Simulation summary

At the PBEsol level, CrB-type MnB (ε<sub>biax</sub> = -0.8% in the (010) plane) shows a maximum distance from Mn to its first-shell neighbors of 2.182 angstrom and a relative change in the (010) interplanar spacing of 0.497 %.
According to r²SCAN, orthorhombic ordered MnSe<sub>0.5</sub>Te<sub>0.5</sub> [Pmmn] (ε<sub>biax</sub> = +3% in the (001) plane) (remark: not the ground state) has a maximum distance from Mn to its first-shell neighbors of 2.970 angstrom and a relative change in the (001) interplanar spacing of -1.982 %.